First-principles data

With r2SCAN, we obtain for K3Ir(CN)6 (Pbcn) a formation energy of -0.31 eV/atom.